Computed values

| Formula | Symmetry | Case | Functional | Remark | Result | lab value |
|---|---|---|---|---|---|---|
| Pt4SSe4Te3 | No. 6 | 2D form, 2L | rVV10 | - | mean density of states in a window of roughly ±0.2 eV centred on E_F 0.301 states/eV per atom | - |
| FeLiCsS2 | No. 67 | As(S) center, 1 in every 12 substituted | r²SCAN | - | theoretical largest E_g near the Fermi energy 0.532 eV; theoretical E_gap (HOMO-LUMO) 0.135 eV | - |
| GaTi3C(101) surface | No. 127 | 11.8 Å thick film | HISS | - | mean density of states in a window of roughly ±0.2 eV centred on E_F 0.397 states/eV per atom | - |
| A-type Ho2O3 | - | - | r²SCAN | not the ground state | E_f -3.90 eV atom⁻¹ | Ho2O3 (Ia-3): formation enthalpy = -1882.4 kJ/mol (298 K) |
| Al2Sc6O | No. 225 | - | r²SCAN | - | mean density of states in a window of roughly ±0.2 eV centred on E_F 1.009 states/eV per atom | - |
| beta-TiAl2O5 | No. 63 | Li(Al) center, 1 in every 12 substituted | PBEsol | doubtful: the moment doesn't fit the electron count, so bands are partly filled on this k-mesh | net spin magnetic moment per cell 1.091 μB; max. atomic spin moment m_s 0.439 μB | - |
| SnIn9Mg2 | No. 123 | - | r2SCAN+D3(BJ)-ATM | - | mean density of states in a window of roughly ±0.4 eV centred on E_F 0.401 states/eV per atom | - |
| GaScMg(100) surface | No. 62 | 13.0 Å thick film | r²SCAN | - | workfunction 2.85 eV | - |
| Au2Ni(001) surface | No. 12 | 20.1 Å thick film | LDA | doubtful: it includes the strain energy of another functional's geometry | surface formation energy 1.83 J/m^2 | - |
| GaInSc4N2(11-20) surface | No. 187 | 4.8 Å thick film | PBEsol | - | surface formation energy 1.65 J/m^2 | - |
| Sc4AsS3(100) surface | No. 139 | 10.4 Å thick film | PBEsol | - | mean density of states in a window of roughly ±0.2 eV centred on E_F 0.579 states/eV per atom | - |
| Ag4BaAs2 | No. 136 | - | vdW-DF2 | doubtful: it includes the strain energy of another functional's geometry | E_f -0.26 eV atom⁻¹ | - |
| Ga4AlP4Sb | Cm | - | PBEsol | - | theoretical largest E_g near the Fermi energy 0.705 eV; theoretical E_gap (HOMO-LUMO) 0.705 eV | - |
| NbTi3C2N2 | No. 160 | S(C) center (next to 6 Ti), 1 in every 8 substituted | BEEF-vdW | doubtful: it includes the strain energy of another functional's geometry | ΔE_sub 0.12 eV | - |
| ordered La2Br2.5Cl0.5 | No. 12 | - | PBEsol | - | volume 30.0 A^3/atom | - |
| In2Mg(10-10) surface | No. 189 | 19.4 Å thick film | LDA | - | workfunction 3.66 eV | - |
| YZr2Zn | P4mm | neutral Y vacancy, 32-atom cell | HSE06 | - | mean density of states in a window of roughly ±0.4 eV centred on E_F 0.711 states/eV per atom | - |
| SnMgRbCs | No. 38 | neutral Mg(Sn) center (site 1 of 2), 32-atom supercell, referenced to the pure elements | TM | doubtful: it includes the strain energy of another functional's geometry | defect formation enthalpy ΔH_f 1.91 eV | - |
| CaCuIn | P-62m | (10-10) surface, 19.1 Å film | LDA | doubtful: it includes the strain energy of another functional's geometry | surface formation energy 1.04 J/m^2 | - |
| CrB-type YSi | Cmcm | Lu substituting for Y, 1 in 16 | HSE06 | - | mean density of states in a window of roughly ±0.4 eV centred on E_F 0.403 states/eV per atom | - |
| Pd2P | No. 225 | - | r2SCAN+D3(BJ)-ATM | - | mean density of states in a window of roughly ±0.2 eV centred on E_F 0.627 states/eV per atom; mean Fermi speed 6.271 10⁵ m/s | - |
| LiFrPo(100) surface | No. 129 | 7.7 Å thick film | PBEsol | - | E_vac − E_CBM 2.60 eV | - |
| Ti2Ba2O5 | No. 123 | Mn(Ti) center, 1 in every 8 substituted | r²SCAN | - | mean density of states in a window of roughly ±0.4 eV centred on E_F 0.240 states/eV per atom; spin polarisation of the electronic states near the Fermi level -32.65 %; net spin magnetic moment per cell 1.044 μB; max. atomic spin moment m_s 4.137 μB | - |
| PdRb2Se2 | No. 71 | neutral Se(i) center, 35-atom supercell, referenced to the pure elements | rev-vdW-DF2 | doubtful: it includes the strain energy of another functional's geometry | defect formation enthalpy ΔH_f 0.87 eV | - |